crystal; theory; remark; result
film of PrAlO3(11-20) (R-3c) on SrTiO3(110) (Pm-3m), lattice match 2; r²SCAN+rVV10; -; "work of separation 3.52 J/m²; shortest distance across 1.90 Å; interface dipole 0.286 eV"
Fm-3m LaTe(100) on I4/mmm TiAl3(101); r²SCAN+rVV10; -; "work of separation 1.42 J/m²; shortest distance across 2.92 Å; contact potential -1.66 eV"
P63/mmc Pt2B(0001) on P-3m1 Sm2O2Se(01-11); r²SCAN+rVV10; this method failed a lab check: work of separation; work of separation 1.63 J/m²
film of KLuS2(10-14) (R-3m) on KZnF3(110) (Pm-3m); r²SCAN+rVV10; -; "work of separation 0.704 J/m²; shortest distance across 2.15 Å; interface dipole 0.311 eV"
film of Sb2Te(0001) (P-3m1) on Ca3VN3(001) (Cmcm); r²SCAN+rVV10; -; "shortest distance across 2.77 Å; interface dipole 1.94 eV"
film of LaH2(111) (Fm-3m) on SrF2(111) (Fm-3m); r²SCAN+rVV10; this method failed a lab check: work of separation; work of separation 1.09 J/m²
film of Ga2O3(01-12) (R-3c) on ZnSnF6(01-12) (R-3); r²SCAN+rVV10; -; "work of separation 1.01 J/m²; shortest distance across 1.87 Å; interface dipole -2.17 eV"
R-3m Sb2Te3(0001) on Fd-3m C(111); r²SCAN+rVV10 with HSE06 band edges; -; "valence offset (film less substrate) 1.38 eV; conduction offset (film less substrate) -3.71 eV"